First-principles data

r2SCAN+rVV10 gives HgGeS [P3m1] a computed band gap of 0.79 eV.

HSE gives CsRbSrF4 [I4mm] a computed band gap of 7.54 eV.

HSE predicts that CuSb2Xe4F20 [I-4] has a computed band gap of 4.51 eV.

HSE predicts that RbNiRhF6 [P312] has a computed band gap of 4.65 eV.

HSE gives NbVCl6 [P-31m] a computed band gap of 1.45 eV.

r2SCAN+rVV10 predicts that CaLaAgTe2Se [Cmcm] has a computed band gap of 1.20 eV.

HSE predicts that BiMnPa2O8 [I-4] has a computed band gap of 1.92 eV.

HSE predicts that Ba3SiO5 [P-43m] has a computed band gap of 4.43 eV.

r²SCAN predicts that Sc3Zr4Al [Immm] has a computed band gap of 0.00 eV.

HSE gives AgMn2Te4 [Fd-3m] a computed band gap of 0.00 eV.

HSE predicts that Ca8Sb4H2O [I4/mmm] has a computed band gap of 1.41 eV.

HSE gives Sm2ZrS5 [Pnma] (remark: 4f levels left out) a computed band gap of 1.88 eV.

HSE predicts that SrRuSbO6 [P312] has a computed band gap of 2.62 eV.

HSE gives RbGdCuS3 [Cmcm] a computed band gap of 0.52 eV.

HSE predicts that PdSb2O6 [P-31m] has a computed band gap of 3.13 eV.

r²SCAN predicts that Sc6Fe2Te [Immm] has a computed band gap of 0.00 eV.